DFT results

At the an optimally tuned hybrid (PBE-based) level, tetragonal barium peroxide shows a SR exact-exchange weight from optimal tuning of 34.4 % and a Wannier function spread (tuning orbital) of 1.78 Å².
According to r²SCAN, Lu3CSb (Pm-3m) has a formation energy of -0.73 eV/atom.
At the r2SCAN+rVV10 level, GeKS₄Y (P2₁) shows a mass density of 3.14 g/cm³, an E_hull (compound itself excluded from the hull) of -22 meV per atom and an energy of cohesion of 4.56 eV/atom.
At the r2SCAN+rVV10 level, Br₆CaCd₂ (P3̄1m) shows a volume per atom of 29.9 Å³/atom.
According to r2SCAN+rVV10, Bi₂BrS₄Y (C2/m) has a volume per atom of 24.9 Å³/atom.
According to r²SCAN, HfP₂Zn (P3m1) has a total magnetic moment per atom of 0.00 Bohr magnetons per atom.
According to HSE06 with spin-orbit coupling, At₆Cs₂Pd (I4/mmm) has an Eg (HSE06+SOC) of 0.17 eV, a signed inversion gap at the HSE06 level (positive if normal, negative if inverted) of 0.73 eV and a topologically nontrivial band gap calculated with HSE06 of 0.00 eV.
At the r2SCAN+rVV10 level, AlNZr₂ MAX phase shows a formation energy of -1.24 eV/atom.
At the r2SCAN, of the electrons alone, at long wavelengths level, Ga₂GeS (I4̄2d) shows a refractive index (RI) of 3.339 and a double refraction of 0.157.
According to r2SCAN, of the electrons alone, at long wavelengths, ClGeI₂Tl (Cm) has a double refraction of 0.873 and a refractive index (RI) of 2.804.
At the DD-r2SCANH with spin-orbit coupling level, Cs₂P₂Si (Ibam) shows a DD-r2SCANH minimum direct gap minus fundamental gap of 0.27 eV.
According to LDA, Cl₂KNa (Imma) (compare: mixture) has a LDA equilibrium volume of 24.49 Å³/atom and a LDA formation energy of -2.024 eV/atom.
At the r²SCAN level, AlLi₄Mg₂Si (P4̄m2) shows a volume per atom of 17.1 Å³/atom.
At the r²SCAN level, K₂Nb₂O₁₂Si₃ (P6̄) shows a total magnetic moment per atom of 0.00 Bohr magnetons per atom.
According to anisotropic Eliashberg theory in PBEsol, BaCu (P6₃/mmc) has a superconducting critical temperature Tc (anisotropic Migdal–Eliashberg) of 0.0 K.
At the a learned potential, quasi-harmonic to first order, on a structure that the potential relaxed and DFT didn't level, AlO₈RhSb₂ (Imm2) shows a coefficient of linear thermal expansion parallel to c at 300 K (machine learning force field) of 3.0 10⁻⁶/K.